Calculated properties

LaY2AlC (No. 123) by DFT (r2SCAN) → λ at the reflectance dip 400 nm, dip reflectivity R_dip 43 %